Calculated properties

compound, symmetry, theory, remark, E_form [eV per atom]
orthorhombic NiRb2BrCl2I, Amm2, DFT-PBEsol, -, -1.3
monoclinic Hg3ZnTeSe3, Cm, DFT-r2SCAN, doubtful: it includes the strain energy of another functional's geometry, -0.3